formula & space group & case & functional & result \\
\hline
Zn$_4$CdMgO$_6$ & P3m1 & - & DFT (PBE) & lattice constant a 3.335 Å; lattice constant c 16.28 Å; density 5.233 g/cm³; mean distance to the nearest neighbour 2.012 Å \\
Cd5ZnS6 & R3 & -2% biaxial strain in the (0001) plane & DFT (PBEsol) & strain normal to the (0001) plane 1.780 % \\